DFT results

According to r2SCAN+rVV10, K6PbI8 in Fm-3m has a me* (DOS) of 1.8 m_0, a NC (300 K) of 6e+19 cm^-3, a spacing of the two lowest CBs of 0.34 eV, an effective mass of holes of 3.4 m_0, a hole density-of-states effective mass of 7.5 m_0 and a NV (300 K) of 5.1e+20 cm^-3.